Experiment gives SiO2 (amorphous, silica glass) a bulk modulus of 37 GPa. When silicon(IV) oxide (SiO<sub>2</sub>) (#12) is calculated with SOGGA, the incompressibility is 241 GPa.

We ran rev-vdW-DF2 on SnSSe (#186) and found that its hole conductivity effective mass (directional harmonic mean) is 0.980 m0, its G<sub>H</sub> is 21.15 GPa, its Hill-averaged Young's modulus is 52.35 GPa, its c<sub>11</sub> is 108.6 GPa and its c<sub>12</sub> is 30.52 GPa.